First-principles data

Crystal	Case	Functional	Average relative displacement of anions and cations on polarization reversal [angstrom]	Path-averaged effective charge of an anion [e]
ZrO2:Sr (Pca2₁, 3.12% cation-site substitution, 1.56% of O sites vacant for charge balance)	(111) layer under equibiaxial strain of -1%, one Zr31SrO63 special quasi-random cell, domain-wall-free switching with interchange of spacer and polar sublayers	r2SCAN+rVV10	0.549	-1.97
polar orthorhombic (Pca21) HfO2 with Mg on 3.12% of the cation sites and compensating vacancies on 1.56% of the O sites	(111) film at -3% biaxial strain, one quasi-random Hf31MgO63 cell, uniform polarization reversal through the tetragonal structure	r2SCAN+rVV10	0.566	-1.96
Hf0.5Zr0.5O2:Pb (Pca2₁, 3.12% cation-site substitution, 1.56% of O sites vacant for charge balance)	zero stress, single Zr16Hf15PbO63 SQS, homogeneous polarization switching via the tetragonal phase	r2SCAN+rVV10	0.523	-1.98
GaN (wurtzite), Mg content 4.17% and Hf content 4.17% of cation sites	zero stress, single Ga44Mg2Hf2N48 SQS, homogeneous polarization switching via the nonpolar h-BN-like phase	r2SCAN+rVV10	1.266	-2.98
Hf0.5Zr0.5O2 (polar orthorhombic, No. 29) doped with Y and Ta on 3.12% and 3.12% of the cation sites respectively	zero stress, single Hf15Zr15YTaO64 SQS, homogeneous polarization switching via Pbcm, O ions crossing the cation planes	r2SCAN+rVV10	0.695	-2.03
wurtzite AlN with Ca on 12.5% of the cation sites and Si on 12.5% of the cation sites	stress-free, one quasi-random Al36Ca6Si6N48 cell, uniform polarization reversal through the layered hexagonal structure	r2SCAN+rVV10	1.182	-3.00
ZrO2:Ca (Pca2₁, 3.12% cation-site substitution, 1.56% of O sites vacant for charge balance)	(001) layer under equibiaxial strain of +3%, one Zr31CaO63 special quasi-random cell, domain-wall-free switching with interchange of spacer and polar sublayers	r2SCAN+rVV10	0.447	-1.83
polar orthorhombic (Pca21) ZrO2 with Ge on 6.25% of the cation sites	(001) film at -2% biaxial strain, one quasi-random Zr30Ge2O64 cell, uniform polarization reversal with the polar and spacer layers swapping roles	r2SCAN+rVV10	0.521	-2.01